DFT results

ordered Ba2InTe1.5Se2.5 [P1] by r2SCAN meta-GGA (remark: doubtful: the cell and its end members may not have kept one structure) → alloy formation enthalpy from the P21/m parent compounds Ba2InTe4 and Ba2InSe4 12.70 meV per atom